Within transition-state theory on HSE06-D3(BJ)//r2SCAN+rVV10, the etch step (*O)(*Si)(*SiF)SiF + HF(g) → (*O)(*SiF)SiF2 + *SiH (HF breaking the Si-Si back bond; O inserted in one of its back bonds) on F/Si(100)-(2×1) with F-Si-Si-F dimers (cell area 1.18 nm²) (remark: r2SCAN+rVV10 missed its lab check on barriers) is found to have a log base 10 of the number of barrier crossings per second per open site from the gas at 25 °C and 1 Torr of -17.7, a log base 10 of the number of barrier crossings per second per open site from the gas at 250 °C and 1 Torr of -8.8, a log base 10 of the number of barrier crossings per second per open site from the gas at 600 °C and 1 Torr of -3.9, a log base 10 of the per-second reaction rate constant of the adsorbed species at 25 °C of -13.8, a log base 10 of the per-second reaction rate constant of the adsorbed species at 250 °C of -2.7 and a log base 10 of the per-second reaction rate constant of the adsorbed species at 600 °C of 3.2.

Within ωB97M-V//ωB97X-D3(BJ), gaseous In(OH2) (name: aquaindium) is found to have a spin multiplicity of the ground state of 2.